First-principles data

When Ca4Bi2O9 [P-3c1] is calculated with DFT-r2SCAN, the ΔE_f is -2.3 eV/atom. We ran r2SCAN+rVV10 on TlInP2S6 [P-1] and found that its ΔE_f is -0.5 eV/atom. When UAsTe [I4/mmm] is calculated with DFT-r2SCAN, the ΔE_f is -1.0 eV/atom. We ran DFT-r2SCAN on ZrAl8C7 [R-3m] and found that its ΔE_f is -0.3 eV/atom. We ran DFT-r2SCAN on a disordered solid solution of Sc0.25Ti0.75Pd2In [Fm-3m] and found that its ΔE_f is -0.7 eV/atom. Experimentally, GaSe (phase not stated) has a formation enthalpy of -161.2 kJ/mol. When beta-gallium(II) selenide is calculated with r2SCAN+rVV10, the ΔE_f is -0.7 eV/atom. When Ba4PdPt [C2/m] is calculated with r2SCAN+rVV10, the ΔE_f is -0.5 eV/atom. We ran DFT-r2SCAN on AgRhF6 [P-1] and found that its ΔE_f is -1.6 eV/atom. When tetragonal double perovskite Sr2GaSbO6 is calculated with DFT-r2SCAN, the ΔE_f is -2.5 eV/atom. We ran DFT-r2SCAN on a disordered solid solution of Sr0.486Ba0.514O2 [I4/mmm] and found that its ΔE_f is -2.1 eV/atom. We ran r2SCAN+rVV10 on C10H10O5Pb [P-1] and found that its ΔE_f is -0.5 eV/atom. We ran DFT-r2SCAN on a disordered solid solution of Zr0.875Sn0.125O2 [P21/c] and found that its ΔE_f is -3.5 eV/atom. When a disordered solid solution of Pt(Te0.24Se0.76)2 [P-3m1] is calculated with r2SCAN+rVV10, the ΔE_f is -0.4 eV/atom. We ran r2SCAN+U on a random alloy of Ni0.667Cu0.333Nb2O6 [Pbcn] (remark: The cell didn't keep the structure that is given, since the atoms of one kind of site moved 0.08 Å together, so its values are those of a distorted form) and found that its ΔE_f is -2.6 eV/atom. We ran r2SCAN+rVV10 on a disordered solid solution of Hf0.733Ti0.267S3 [P21/m] and found that its ΔE_f is -1.3 eV/atom. We ran DFT-r2SCAN on a random alloy of Cr2Ga0.25Ge0.75C [P63/mmc] and found that its ΔE_f is -0.1 eV/atom.